First-principles data

Q: What does r2SCAN meta-GGA give for the Σ3 (112)[1-10] symmetric tilt grain boundary in bcc Mo (pulled along its normal at 0 K with the lateral lattice held, 20-site bicrystal 2.7 Å across at its narrowest with boundaries 13 Å apart, 450 eV cutoff, strain counted from the clean bicrystal's length)?
A: The distance between the Mo-Mo neighbours that the load stretches most (at 0% strain) is 2.77 Å and the radius of the largest empty sphere between nuclei at 0% strain is 1.9 Å.